DFT results

## grain-boundary diffusion of Sn along the (112̄2)[11̄00] symmetric tilt boundary of hcp Ru
DFT-r2SCAN results
remark: this method missed its lab check
energy change on segregation from the lowest-energy site in bulk Ru (negative if energetically favourable): -0.56 eV